Compound & Space group & System & measured & Method & Remark & Result \\
\hline
Tl2Pt & I4/mcm, #140 & neutral Tl antisite on the Pt site, 24-atom cell, Tl-rich growth conditions & - & PET-OMat-S (machine-learned potential) & - & defect formation energy 0.9 eV \\
MoTa & Cmmm, #65 & - & - & PW91 & - & electronic density of states near the Fermi level (within about 0.4 eV) 0.736 states/eV per atom \\
Al2S3 & R-3c, #167 & (0001) face, 8.2 Å slab & - & optB86b-vdW & - & electron affinity (EA) 4.7 eV \\
TaIn3 & P4/mmm & - & - & DFT-PBEsol & - & density 10.29 g/cc; nearest-neighbor distance averaged over all atoms 3.034 angstrom; average distance between Ta and its 8 nearest neighbours 3.044 angstrom; average distance between In and its 8 nearest neighbours 3.044 angstrom \\
Al4NiPtCo2 & P4/mmm, #123 & (110) face, 6.0 Å slab & - & DFT-PBEsol & - & electronic density of states near the Fermi level (within about 0.2 eV) 0.737 states/eV per atom \\
VNbTa2O10 & Pm, #6 & - & - & SCAN & doubtful: it includes the strain energy of another functional's geometry & heat of formation -2.8 eV per atom \\
2H-CuInO2 & P63/mmc & (11-20) surface, 8.4 Å film & - & r²SCAN+rVV10 & - & electron affinity (EA) 4.0 eV \\
ε-Ti2N & P42/mnm, #136 & (100) face, 12.4 Å slab & - & DFT (LDA) & - & electronic density of states near the Fermi level (within about 0.2 eV) 0.893 states/eV per atom \\
WTa4C5 & C2/m, #12 & - & - & DFT-r2SCAN & - & average volume per atom 11 Å³ per atom \\
ZrAsPS6 & Pm, #6 & - & - & PET-OMAD-S (machine-learned potential) & - & Hill-averaged shear modulus GH 10.10 GPa; isotropic Young's modulus in the Voigt–Reuss–Hill (VRH) scheme 25.48 GPa; highest phonon frequency at q = 0 for the cell used in the calculation 629.2 cm⁻¹; enthalpy of mixing ΔH_mix from the P42/m end members ZrP2S6 and ZrAs2S6 1.732 meV atom⁻¹; Poisson's ratio (Voigt–Reuss–Hill average) 0.261; aggregate compressional wave velocity VP 3.323 km/s \\
ZB GaAs & - & - & band gap 1.4 eV (zincblende) & HSE06@PBE & - & calculated Eg^dir 1.126 eV \\
Ta2O5 & Pmmn, #59 & (010) face, 13.1 Å slab & Ta2O5 (phase not stated): electron affinity 3.3 eV & revTPSS & - & electron affinity (EA) 4.5 eV \\
Ti3Hf & Pmmm, #47 & (110) face, 9.7 Å slab & - & DFT-PBE & doubtful: the cells may differ in a second way, such as a distortion that only some of them made, so their differences needn't come from the stated change & nearest-neighbor distance averaged over all atoms 2.762 angstrom; height difference between the highest and lowest nuclei in the film 7.196 angstrom; min. internuclear distance 2.718 angstrom \\
Cd12Se9Te2S & Cm & - & - & HSE06@PBE & - & calculated E_gap 1.3 eV \\
TiZrSi2 & P21/m, #11 & (010) face, 5.5 Å slab & - & BLYP & - & WF 3.3 eV \\
VMg2Br6 & P-31m, #162 & Cd substituting for Mg, 1 out of 6 & - & DFT-r2SCAN & - & net spin magnetisation per cell 9 Bohr magnetons; largest on-site spin moment 2.643 Bohr magnetons \\